Calculated properties

compound & functional & length of the Zr-Si bond to the dissociating ligand before dissociation [Å] & Σ(Wiberg-Mayer bond orders) to the leaving ligand & inverse compliance constant of the breaking bond [N/m] & Σq_Bader over the atoms of the leaving ligand, reactant state [e] & unrelaxed electronic dissociation energy [kJ mol⁻¹] \\
\hline
gas-phase reaction Zr(SiH3)Cl3 → ZrCl3 + SiH3 & PBE0-D3(BJ) & 2.726 & 0.92 & 114 & -0.31 & 243 \\